Computed values

DD-PBE0 on HSE06 geometries predicts that oxygen-site carbon neighboring gallium-site silicon in monoclinic Ga₂O₃ (charge 0, spin 1/2, on the Ga site with 4 O at a mean 1.84 Å and the O site with 3 Ga at a mean 1.87 Å, about C1 symmetry, nucleus: Ga with 1 C at 1.94 Å and 5 O at 1.98 to 2.20 Å, 1.94 Å from the atom with the most spin) (remark: the isotropic part lacks core polarization) has an isotropic hyperfine parameter a(⁶⁹Ga) of -200 MHz and a b(⁶⁹Ga) (axial hf term, A∥ = a + 2b) of 4.86 MHz. PBEsol on HSE06 geometries gives gallium-site manganese neighboring an interstitial beryllium atom in GaN (charge +1, spin 5/2, about Cs symmetry, nucleus: Ga with 4 N at 1.91 to 2.00 Å and 1 Be at 2.61 Å, 3.49 Å from the atom with the most spin, mean of 2 alike) (remark: the isotropic part lacks core polarization) an isotropic hyperfine parameter a(⁶⁹Ga) of 9.64 MHz and a b(⁶⁹Ga) (axial hf term, A∥ = a + 2b) of 0.70 MHz.